Calculated properties

Crystal  Symmetry  System  Method  Remark  Result
TiPt₂S₂Se₄  #156  -  DFT (LDA)  -  electronic density of states near the Fermi level (within about 0.4 eV) 0.300 states/eV per atom
β-MgCl2  P-3m1  neutral Cl interstitial, under +1% of biaxial strain in the (0001) plane, 72-atom cell, Mg-rich  vdW-DF-cx  doubtful: it includes the strain energy of another functional's geometry  E_f 5.4 eV